Compound & Space group & Functional & Remark & Result \\
\hline
tetragonal ordered TiRu2Sn0.5Si0.5 (111) & P4/mmm & DFT (r2SCAN) & - & surface energy per unit area 2.56 J/m² \\
monoclinic Mo8ScPr4Li3O32 & C2 & r²SCANh & 4f levels left out & theoretical band gap Eg 1.49 eV \\
hexagonal CaSr2SbBO3 & P63/m & DFT (r2SCAN) & - & heat of formation -2.57 eV/atom \\
Ir2BeSi & Fm-3m & DFT (r2SCAN) & - & volume 11.8 A^3/atom \\
tetragonal Mg5Pb5Ag8Li2S20 (101) & I-4 & DFT (r2SCAN) & may be polar & surface energy per unit area 0.43 J/m² \\
trigonal Y2Ca6O9 & P-31m & DFT (r2SCAN) & - & volume 14.5 A^3/atom \\
orthorhombic CoFeSc (010) & Imma & DFT (r2SCAN) & - & surface energy per unit area 2.24 J/m² \\
monoclinic Mn2Bi3SbS8 & Cm & r²SCAN+rVV10 & - & area-normalized exfoliation energy 32.8 meV/Å^2; exfoliation energy without dispersion correction 14.2 meV/Å^2 \\